The N-Te pair (NP–TeP) in zinc-blende GaP (F$\bar{4}$3m, cubic) (in the q = +1 charge state) was studied in r2SCAN (remark: such values missed their lab check, which had only other elements; one k-point can split like atoms by about 0.3 eV), where its initial-state shift in Ga 2p core-electron binding energy (ΔCEBE) from its perfect-crystal value, for a single atom 4.9 Å from the defect center equals 0.38 eV, its P 2p core-electron binding energy shift ΔCEBE referenced to defect-free bulk (initial-state model, mean of 4 atoms at a distance of 5.0 Å from the defect centre) equals 0.21 eV and its initial-state shift in P 2p core-electron binding energy (ΔCEBE) from its perfect-crystal value, for a single atom 5.7 Å from the defect center equals 0.19 eV.
The F-Mg pair (FO–MgGa) in β-Ga$_2$O$_3$ (C2/m, monoclinic) (0 charge state, on the oxygen site coordinated by 3 Ga at 1.84 to 1.94 Å and the gallium site coordinated by 6 O at 1.94 to 2.07 Å) was studied in r2SCAN (remark: such values missed their lab check, which had only other elements), where its initial-state shift in Ga 2p core-electron binding energy (ΔCEBE) from its perfect-crystal value, for a single atom 2.5 Å from the defect center equals 0.37 eV, its initial-state shift in Ga 2p core-electron binding energy (ΔCEBE) from its perfect-crystal value, for a single atom 2.6 Å from the defect center equals 0.62 eV and its initial-state shift in Ga 2p core-electron binding energy (ΔCEBE) from its perfect-crystal value, for a single atom 3.8 Å from the defect center equals -0.24 eV.
The O-Sc pair (ON–ScGa) in wurtzite GaN (P6$_3$mc, hexagonal) (in the q = +1 charge state) was studied in r2SCAN (remark: such values missed their lab check, which had only other elements), where its Ga 2p core-electron binding energy shift ΔCEBE referenced to defect-free bulk (initial-state model, mean of 3 atoms at a distance of 2.5 Å from the defect centre) equals 0.85 eV.